First-principles data

Crystal, Space group, Case, Method, Result
TaMo2Si2C5, "P3m1, trigonal", -, PBEsol, lowest zone-center optical phonon frequency (negative if imaginary) 57.26 1/cm
Ga2SSe2, "Cm, monoclinic", -, r²SCAN, lowest zone-center optical phonon frequency (negative if imaginary) 52.23 1/cm; average κ_L at 300 K 8.855 W/m·K; orientation-averaged phonon thermal conductivity at 300 K for isotopically pure material 9.157 W/m·K
BaLuO6Br, "P312, trigonal", at 9 GPa, r²SCAN, lowest zone-center optical phonon frequency (negative if imaginary) -88.18 1/cm; one-third of the trace of the high-frequency dielectric tensor 3.696; long-wavelength index of refraction (isotropic average) 1.923
A15 V3Au, Pm-3n, on the lattice of V3Ga, MACE-MPA-0 (machine-learned potential), lowest zone-center optical phonon frequency (negative if imaginary) 85.96 1/cm
ordered Mg0.5Cd0.5Te, "P-4m2, tetragonal", -, r²SCAN, lowest zone-center optical phonon frequency (negative if imaginary) 46.11 1/cm; average κ_L at 300 K 6.456 W/m·K; lattice thermal conductivity κ_⊥ (normal to c) at 300 K 6.699 W/m·K; c-axis lattice thermal conductivity at 300 K 5.969 W/m·K; orientation-averaged phonon thermal conductivity at 300 K for isotopically pure material 6.625 W/m·K
CaF2-type CrO2, -, -, r²SCAN, lowest zone-center optical phonon frequency (negative if imaginary) 385.4 1/cm
RbH2I, "Pmmn, orthorhombic", on the lattice of CsH2I, r2SCAN+D3(BJ), lowest zone-center optical phonon frequency (negative if imaginary) -162.7 1/cm
PbH2CdO2Cl2, "P3m1, trigonal", -, r²SCAN, lowest zone-center optical phonon frequency (negative if imaginary) 37.80 1/cm
AgGa2AsS2, I-4m2, at 1 GPa, r²SCAN, lowest zone-center optical phonon frequency (negative if imaginary) 42.16 1/cm
Mg2Sc3Cu, "P4/mmm, tetragonal", -, PBEsol, lowest zone-center optical phonon frequency (negative if imaginary) 88.20 1/cm
Nb3V3C5N, "P4/mmm, tetragonal", -, MACE-MPA-0 (machine-learned potential), lowest zone-center optical phonon frequency (negative if imaginary) 82.29 1/cm
ordered Mg0.5Cd0.5S, "P3m1, trigonal", -2% uniaxial strain along [1-100], CHGNet 0.3.0+D3(BJ) (machine-learned potential), lowest zone-center optical phonon frequency (negative if imaginary) 31.21 1/cm
CsSiS3, "P-1, triclinic", "+1.5% uniaxial strain along [100], other dimensions held", r²SCAN, lowest zone-center optical phonon frequency (negative if imaginary) 50.79 1/cm; one-third of the trace of the high-frequency dielectric tensor 4.220; long-wavelength index of refraction (isotropic average) 2.054
Ca3As2P, "P-62m, hexagonal", +0.75% uniaxial strain along [0001], PBEsol, lowest zone-center optical phonon frequency (negative if imaginary) 93.13 1/cm
MgHg2Se3, "Cmc21, orthorhombic", -, r²SCAN, lowest zone-center optical phonon frequency (negative if imaginary) 21.29 1/cm; average κ_L at 300 K 0.551 W/m·K; orientation-averaged phonon thermal conductivity at 300 K for isotopically pure material 0.553 W/m·K
NaGaAs, C2/m, -, PET-MAD-S 1.6 (machine-learned potential), lowest zone-center optical phonon frequency (negative if imaginary) 83.74 1/cm